1. NaCuNb2O6 [R3]: PBEsol (remark: doubtful) orientationally averaged effective hole mass (harmonic average) 3.567 m₀
2. FeNi4 [C2/m], +1.6% uniaxial strain parallel to [100]: CHGNet 0.3.0 (machine-learned potential) strain energy 1.194 meV per atom, tension-positive uniaxial stress 2.319 GPa
3. LaNiGa2 [Cmmm], at 12 GPa: PBEsol d_max from La to its first coordination shell 3.218 Å, ΔV/V -9.817 %
4. NaLi2CuHfSe4 [P-42m]: PBE formation energy -1.06 eV per atom
5. KHgSb [P6_3/mmc]: revPBE lowest optical-branch frequency at the BZ center (negative for an imaginary mode) 17.38 1/cm
6. Cu4TiS4 [I-42m], (001)-plane biaxial strain: -4.5%, cell clamped out of plane: PBEsol theoretical min. direct gap 1.762 eV
7. hexagonal La2O3: PBEsol theoretical min. direct gap 3.884 eV [experimental value: La2O3 (C-form, Ia-3): optical gap = 5.6 eV (film, onset of strong absorption, UV absorption edge)]
8. gamma-TiH [P4_2/mmc], -1.2% isotropic strain within the (001) plane: r²SCAN lowest optical-branch frequency at the BZ center (negative for an imaginary mode) 206.9 1/cm
9. rocksalt YTe: LAK density of states within about 0.2 eV of the Fermi energy 0.587 states/eV per atom, mean Fermi velocity ⟨v_F⟩ 7.911 10⁵ m/s
10. V2TaNbO8 [Imm2], -2.4% uniaxial strain along [010]: PET-OMat-S (machine-learned potential) strain energy 8.076 meV per atom, tension-positive uniaxial stress -9.314 GPa
11. Na2Au [I4/mcm]: PBE formation energy -0.28 eV per atom
12. ordered VSe0.5S0.5 [Pmmn], +0.8% isotropic strain within the (010) plane: PBEsol a-axis lattice constant 3.234 Å, b lattice parameter 6.099 Å, c-axis length 5.769 Å, crystal density 6.214 g/cc, mean nearest-neighbour (NN) spacing 2.350 Å, shortest S–X distance (X in the first shell) 2.284 Å
13. omega-phase Ti, +1% uniaxial strain parallel to [11-20]: spline MEAM (force field) strain energy 0.659 meV per atom, tension-positive uniaxial stress 1.236 GPa
14. TiTaC2 [P4/mmm]: PBEsol formation energy -0.86 eV per atom
15. ordered AlP0.75As0.25 [Amm2]: LDA longitudinal wave speed c_L in a polycrystal 7.277 km/s, polycrystalline shear wave velocity 4.053 km/s, Debye temperature from elastic constants 489.3 K
16. Fe5Ni [Cmmm]: optB88-vdW density of states within about 0.2 eV of the Fermi energy 0.954 states/eV per atom, spin polarization near the Fermi level -51.40 %, maximum site-projected spin moment 2.578 Bohr magnetons